Simulation summary

CrCuSi2Te6 in R3 by LDA (remark: doubtful: it includes the strain energy of another functional's geometry) => energy of mixing from CrSiTe3 and CuSiTe3 in the R-3 structure 15.77 meV/atom